At the r2SCAN level, AgInSn3 (C2/m) shows a real relative permittivity (n² − k²) at 633 nm of -27 and an imaginary part of the dielectric function at 633 nm of 29.

According to r2SCAN, Hf3Zn3N (Fd-3m) has a real relative permittivity (n² − k²) at 633 nm of 0.38 and an imaginary part of the dielectric function at 633 nm of 20.